* ordered IrSi<sub>1.5</sub>Ge<sub>0.5</sub> (Pm): DFT-r2SCAN formation energy -0.36 eV/atom
* Sc3In2Al2N7 (R-3m), -2% biaxial strain in the (0001) plane: DFT-HSE06 (remark: without LO-TO splitting) highest zone-center phonon frequency 764 cm-1
* Cu<sub>3</sub>TaSe<sub>2</sub>Te<sub>2</sub> (Cmm2): DFT-PBEsol formation energy -0.35 eV/atom
* RuRh<sub>2</sub>Zn (P4/mmm): DFT-PBEsol elastic constant C13 185.7 GPa, elastic constant C33 314.2 GPa, elastic constant C44 154.5 GPa, Drude plasma energy (mean over directions) 5.872 eV, Drude plasma energy (in the basal plane) 6.396 eV, Drude plasma energy (along c) 4.650 eV
* CdHgZnS<sub>3</sub> (P3m1): PET-MAD-S 1.6 (machine-learned potential) elastic constant C44 16.21 GPa, Poisson's ratio (Hill average) 0.365, longitudinal speed of sound in a polycrystal 3.929 km/s, transverse speed of sound in a polycrystal 1.813 km/s, elastic Debye temperature 212.1 K
* Sc<sub>2</sub>LaCu (P4mm): DFT-HSE06 net magnetic moment 0.30 μB/atom
* Ge<sub>3</sub>O<sub>4</sub> (Pbam): DFT-HSE06 calculated smallest direct gap 2.369 eV
* HfZrV<sub>2</sub>Ge<sub>2</sub> (I4mm): mBEEF formation energy -0.70 eV/atom